DFT results

| crystal | system | method | Si-N Wiberg bond order (bond to the leaving group) | intrinsic atomic orbital charge on the central Si [e] | intrinsic atomic orbital charge on the leaving N [e] | Si-O Wiberg bond order (forming bond) |
|---|---|---|---|---|---|---|
| the first transition state in the aqueous cleavage of the Si-N bond of Si(NH2)2(OH)-NHSiH3 (a cluster model of silicon nitride) by H2SO4 | 3 further explicit waters, etchant at 1 mol/L, its parts already together, associative path; at this point: Si-O forms and H transfer | ωB97M-V/SMD//B3LYP-D4 | 0.85 | 1.80 | -1.19 | 0.10 |